First-principles data

formula & theory & smallest bond length between C of the adsorbate and Mo of the surface [angstrom] & r_max(C–C), adsorbate-internal bonds [angstrom] \\
\hline
CH3CCHCCH adsorbed on Mo(321) & rev-vdW-DF2 & 2.11 & 1.51 \\